Calculated properties

crystal; case; theory; remark; result
amorphous In-Zn oxide (In:Zn = 1:2); "Zn atom (neighbours O at 1.92, 1.94 and 1.97 Å; nearest metal Zn at 2.75 Å; 1.89 Å from the defect) at an O vacancy with one H 2.7 Å away (charge 0; as H on metal; the missing O was bonded to 1 In and 3 Zn; the metals nearest to the vacant site are Zn at 1.8 Å, Zn at 1.9 Å, Zn at 1.9 Å, In at 2.6 Å and In at 2.9 Å)"; LAK on r2SCAN geometries; "a learned potential made the glass; it may ionize in a larger cell; this form is never the stable one in HSE06"; "atomic s spin population ρ_s in the PAW sphere 0.026 electrons; n_p↑ − n_p↓ within the atomic PAW sphere 0.043 electrons; n_d↑ − n_d↓ in the atom's PAW sphere 0.014 electrons"
a-InGaZnO (In:Ga:Zn = 10:1:1); "O atom (neighbours Ga at 2.03 Å (which has 5 O), In at 2.07 Å (4 O), In at 2.10 Å (5 O), In at 2.29 Å (6 O); 3.58 Å from the defect) at an O vacancy holding one H (charge 0; as H on metal; the missing O was bonded to 4 In; nearest metals In at 1.9 Å, In at 2.0 Å, In at 2.5 Å, In at 2.9 Å and In at 4.1 Å)"; LAK on r2SCAN geometries; "a learned potential made the glass; it may ionize in a larger cell; this form is never the stable one in HSE06"; "atomic s spin population ρ_s in the PAW sphere 0.004 electrons; n_p↑ − n_p↓ within the atomic PAW sphere 0.046 electrons"
a-InGaZnO (In:Ga:Zn = 3:1:2); "Ga atom (neighbours O at 1.94, 1.95, 1.99 and 2.01 Å; H at 1.65 Å; nearest metal Ga at 2.97 Å; 1.65 Å from the defect) at an O vacancy holding one H (charge 0; as H on metal; the missing O was bonded to 2 In and 1 Ga; nearest metals Ga at 1.8 Å, In at 2.4 Å, In at 2.5 Å, Ga at 3.1 Å and Zn at 3.2 Å)"; DFT-r2SCAN; "a learned potential made the glass; it may ionize in a larger cell; this form is never the stable one in HSE06"; "atomic s spin population ρ_s in the PAW sphere 0.012 electrons; n_p↑ − n_p↓ within the atomic PAW sphere 0.020 electrons; n_d↑ − n_d↓ in the atom's PAW sphere 0.005 electrons"
amorphous In-Ga oxide (In:Ga = 1:5); "Ga atom (neighbours O at 1.82, 1.90, 1.95 and 1.99 Å; nearest metal Ga at 2.90 Å; 2.13 Å from the defect) at an O vacancy holding one H (charge 0; as H on metal; the missing O was bonded to 3 Ga; nearest metals Ga at 1.8 Å, Ga at 2.1 Å, Ga at 2.1 Å, In at 3.2 Å and Ga at 3.4 Å)"; LAK on r2SCAN geometries; "a learned potential made the glass; it may ionize in a larger cell; this form is never the stable one in HSE06"; "atomic s spin population ρ_s in the PAW sphere 0.025 electrons; n_p↑ − n_p↓ within the atomic PAW sphere 0.022 electrons; n_d↑ − n_d↓ in the atom's PAW sphere 0.009 electrons"